DFT results

compound, space group, system, theory, mean distance to the nearest neighbour [Å], distance between the film's outermost nuclei [Å], shortest distance between two atoms [Å]
GaIn4Te5(001), #71, 10.8 Å thick layer, r2SCAN, 3.008, 8.678, 2.990
ZrAl2Si, I4/mmm, "(100) surface, 9.6 Å film", r2SCAN, 2.698, 7.764, 2.633